Calculated properties

Crystal, Symmetry, System, Method, Result
orthorhombic Si₂CSn, "Fmm2, no. 42", -, DFT-HSE06, theoretical minimum direct energy gap 0.468 eV; hole effective mass (harmonic mean over directions) 0.271 m_0
trigonal arsenic (As), "P3̄m1, no. 164", "two-dimensional structure, 2 layers", HSE06+D3(BJ), valence band maximum below the vacuum level 5.5 eV